formula, space group, method, formation energy per atom [eV per atom]
Cs3NiO2(O2)2, C2, r2SCAN+U, -1.08